{"compound": "monoclinic ZrO2", "space_group": "P21/c", "system": "Al on Zr's site next to Ta on Zr's site, charge +1, spin 1/2, about C1 symmetry, nucleus: Al with 6 O at 1.85 to 2.07 Å, part of the defect, 2.07 Å from the atom with the most spin", "method": "PBEsol on HSE06 geometries", "remark": "a lower, rearranged state exists", "net spin on the atom (in its Voronoi cell) [electrons]": -0.007}
{"compound": "diamond (C)", "system": "complex of a substitutional beryllium atom and a substitutional silicon atom (BeC–SiC), charge -1, spin 1/2, about C3v symmetry, nucleus: C with 4 C at 1.52 to 1.55 Å, 2.66 Å from the atom with the most spin, mean of 3 alike", "method": "r²SCAN on HSE06 geometries", "net spin on the atom (in its Voronoi cell) [electrons]": 0.013}
{"compound": "cubic GaP", "system": "complex of substitutional magnesium on the gallium site and a vacant phosphorus site (MgGa–VP), charge -1, spin 1/2, about Cs symmetry, nucleus: P with 4 Ga at 2.35 to 2.38 Å, 5.85 Å from the atom with the most spin, mean of 2 alike", "method": "PBEsol on HSE06 geometries", "net spin on the atom (in its Voronoi cell) [electrons]": 0.034}
{"compound": "rutile SnO₂", "space_group": "No. 136", "system": "complex of substitutional antimony on the tin site and substitutional zinc on the tin site (SbSn–ZnSn), charge 0, spin 1/2, about Cs symmetry, nucleus: Sn with 6 O at 2.01 to 2.08 Å, 4.69 Å from the atom with the most spin", "method": "PBEsol on HSE06 geometries", "net spin on the atom (in its Voronoi cell) [electrons]": -0.001}
{"compound": "C-type Y₂O₃", "system": "complex of substitutional calcium on the yttrium site and substitutional hafnium on the yttrium site (CaY–HfY), charge -1, spin 1/2, on the Y site with 6 O at a mean 2.28 Å and the Y site with 6 O at a mean 2.28 Å, about C1 symmetry, nucleus: Y with 6 O at 2.24 to 2.39 Å, 3.8 Å from the atom with the most spin", "method": "r²SCAN on HSE06 geometries", "net spin on the atom (in its Voronoi cell) [electrons]": 0.125}
{"compound": "β-Ga₂O₃", "space_group": "No. 12", "system": "complex of substitutional fluorine on the oxygen site and substitutional magnesium on the gallium site (FO–MgGa), charge +1, spin 1/2, on the O site with 3 Ga at a mean 1.91 Å and the Ga site with 6 O at a mean 2.00 Å, about C1 symmetry, nucleus: F with 1 Ga at 1.90 Å and 1 Mg at 2.11 Å, part of the defect, 3.1 Å from the atom with the most spin", "method": "r²SCAN on HSE06 geometries", "net spin on the atom (in its Voronoi cell) [electrons]": -0.001}
{"compound": "wurtzite GaN", "space_group": "P63mc", "system": "Mn on Ga's site next to O on N's site, charge +1, spin 2, about Cs symmetry, nucleus: Mn with 3 N at 1.93 to 1.94 Å and 1 O at 2.15 Å, part of the defect and with the most spin", "method": "r²SCAN on HSE06 geometries", "net spin on the atom (in its Voronoi cell) [electrons]": 3.773}
{"compound": "diamond cubic Si", "space_group": "No. 227", "system": "complex of a substitutional boron atom and an interstitial nickel atom (B_Si–Niᵢ), charge 0, spin 1/2, about Cs symmetry, nucleus: Si with 4 Si at 2.35 to 2.38 Å, 4.4 Å from the atom with the most spin, mean of 2 alike", "method": "DD-PBE0 on HSE06 geometries", "remark": "another electronic state than HSE06's", "net spin on the atom (in its Voronoi cell) [electrons]": 0.003}